First-principles data

Q: What does r²SCAN+rVV10 give for a Hf atom (in Cl3Hf; bonded to 3 Cl, and to 3 F of the surface) of reacted HfCl4 (split into Cl3Hf (on F and Ga) and Cl (on Ga)) on Ga2O3(010) (β phase) after fluorination, 2.9 terminal and 8.7 bridging F atoms per nm² (coverage 0.73 per nm²) (remark: the surface is metastable, as it has a lower form; other products may be lower)?
A: The smallest bond length d(Hf–Cl) is 2.29 Å, the longest Hf–Cl bond length is 2.47 Å, the length of the shortest bond from hafnium to surface fluorine is 1.98 Å, the length of the longest bond from hafnium to surface fluorine is 2.34 Å and the height relative to the topmost heavy atom of the surface before adsorption is 0.9 Å.